Simulation summary

crystal & system & theory & remark & shortest N-Pd bond length between adsorbate and surface [angstrom] \\
\hline
ZrCp(NMe2)3 adsorbed on bare Pd(111) & coverage 0.95 per nm², intact & vdW-DF2 & may include a relaxation of the slab itself & 2.29 \\